Calculations on the model's only C atom bonded to three C and one H in the 4H-SiC in a stack of SiO₂ on 4H-SiC(0001) and (000-1) (model 4) with PBEsol on HSE06 geometries (remark: atoms' shifts narrowly missed their lab check; one small model of the interface) yield an initial-state C 1s binding-energy shift (relative to the mean line inside the 4H-SiC) of 2.16 eV.